Formula & Space group & Case & Method & Remark & Result \\
\hline
Nb5S4 & I4/m & - & PET-MAD-S 1.6 (machine-learned potential) & - & lowest optical phonon frequency at Γ (imaginary shown as negative) 117.8 cm-1 \\
Cu3Co2Pt4 & C2/m & - & MACE-MPA-0 (machine-learned potential) & - & G_VRH 70.86 GPa; E_VRH 189.5 GPa; ω_max(Γ) of the simulation cell 208.0 cm-1; Poisson's ratio from the Hill-averaged bulk and shear moduli 0.337; longitudinal sound velocity vl (polycrystalline) 4.409 km s⁻¹; polycrystalline transverse sound velocity 2.186 km s⁻¹ \\
Mn2ZnC & - & (11-20) film, about 8 Å thick (on the ordered crystal's own axes), with Cr for the outermost Mn & HSE06 & doubtful & work function Φ 4.3 eV \\
Ti2NbWCo2 & I4/mmm & - & r²SCAN & - & near-Fermi-level density of states (DOS, window half-width ≈ 0.4 eV) 0.919 states/eV per atom; mixing enthalpy with respect to P4/mmm Ti3WCo2 and P4/mmm Nb3WCo2 28.26 meV per atom \\
CoCuAl5 & R3m & (11-20) slab, 5.6 Å thin film & optPBE-vdW & doubtful: it includes the strain energy of another functional's geometry & specific surface energy 1.2 J/m2 \\
CdCoOS & - & (100)-oriented film, ~11 Å thick, indexed on the ordered crystal's axes & r²SCAN & - & work function Φ 4.6 eV \\
Cd3Zn3S4Se2 & C2 & (100) slab, 12.1 Å thin film & r2SCAN+SOC & doubtful: it includes the strain energy of another functional's geometry & specific surface energy 0.4 J/m2 \\
CrRh3 & P63/mmc & (0001) surface, 6.3 Å film & r²SCAN & doubtful & work function Φ 4.9 eV \\
Sc2TaBC & C2 & - & r²SCAN & - & atomic volume 15 Å^3/atom \\
La2ScRh4P3 & P-4m2 & - & r²SCAN & - & near-Fermi-level density of states (DOS, window half-width ≈ 0.4 eV) 0.549 states/eV per atom \\
Cu2InAlS4 & I-42m & - & PBEsol & - & CBM effective mass 0.13 mₑ \\
AgHg2InS4 & Cm & (010) slab, 10.3 Å thin film & MS-PBEl & - & ionization potential (IP) 5.6 eV \\
beta-W & - & La_W (12-fold site), La doping level: 3.12% & r²SCAN & - & length of lattice vector a 5.088 Å; mean dopant-site bond length (CN = 12) 2.959 Å; relative change in volume per atom 2.088 % \\
Ti6C2N & P42/mnm & - & optB86b-vdW & - & near-Fermi-level density of states (DOS, window half-width ≈ 0.4 eV) 0.646 states/eV per atom \\
Zr2Pd9Al & P4/mmm & Hf_Zr, substituted fraction x = 1/4 & r2SCAN+SOC & - & near-Fermi-level density of states (DOS, window half-width ≈ 0.4 eV) 0.309 states/eV per atom \\
MgPtPdAg & Pmmm & neutral Pd_Pt, 32-atom simulation cell, with respect to the elemental phases & HSE06 & doubtful: it includes the strain energy of another functional's geometry & energy of formation 0.0 eV \\
In3GaAs4 & P3m1 & (11-20) surface, 6.3 Å film & rev-vdW-DF2 & - & electron affinity (EA) 4.4 eV \\
Mg3LaAl8 & P3 & neutral Mg_Al (site 1 of 4), 36-atom supercell & HISS & - & near-Fermi-level density of states (DOS, window half-width ≈ 0.4 eV) 0.337 states/eV per atom \\
Ra2PdO3 & Immm & (001) surface, 20.2 Å film & PBEsol & - & specific surface energy 0.4 J/m2 \\
SrCu12 & C2/m & neutral Sr_i, 26-atom host supercell, Cu-rich regime & PBEsol & doubtful & energy of formation 4.0 eV \\
PtS & P42/mmc & Lu substituting for Pt, 1 in 16 & r²SCAN & - & ΔE_sub -2.6 eV \\
Ti5C3P2 & R-3m & neutral V_Ti (site 2 of 3), 40-atom supercell & PBEsol & - & near-Fermi-level density of states (DOS, window half-width ≈ 0.4 eV) 0.412 states/eV per atom \\
TiP2O6F2 & P-3m1 & two-dimensional crystal, 1 ML & mTASK & - & electron affinity (EA) 4.5 eV \\
SrHfCu4Al2 & P-6m2 & Co_Cu (7-fold site), substituted fraction x = 1/16 & r²SCAN & - & ΔE_sub 0.5 eV \\